Computed values

compound & symmetry & case & theory & result \\
\hline
Mn$_2$Ni$_4$Zn$_3$(100) surface & C2/m, No. 12 & 11.2 Å thick film & HSEsol & average DOS within approximately ±0.2 eV of the Fermi level 0.331 states/eV per atom; spin polarization near E$_F$ -19.64 %; maximum spin magnetic moment on a single atom 4.224 μ_B \\
Sr$_2$Pd$_2$Ga & Immm, No. 71 & - & r2SCAN+rVV10 & average DOS within approximately ±0.2 eV of the Fermi level 0.460 states/eV per atom \\
AgCuNiSn(010) surface & Ama2, No. 40 & 4.5 Å thick film & TASK & average DOS within approximately ±0.2 eV of the Fermi level 0.413 states/eV per atom \\
CoNi$_5$Cu$_4$(110) surface & P4/mmm, No. 123 & 7.0 Å thick film & WC & average DOS within approximately ±0.2 eV of the Fermi level 1.306 states/eV per atom; spin polarization near E$_F$ -67.16 %; maximum spin magnetic moment on a single atom 1.914 μ_B \\